Computed values

Calculations on In7P4Sb3 [R3m] with GGA-PBEsol yield a formation energy from the elements of -0.1 eV per atom.
With GGA-PBEsol, we obtain for MgScTi [P4/nmm] a formation energy from the elements of 0.0 eV per atom.